First-principles data

compound; symmetry; method; result
LuAgMg2S4; Cmmm; r²SCAN; average volume per atom 19.4 Å^3/atom
ordered In0.8Ga0.2N; No. 36; r2SCAN with the gap of HSE06, with independent particles; "k (film, λ = 193 nm) 1.23; film n at 193 nm 2.28"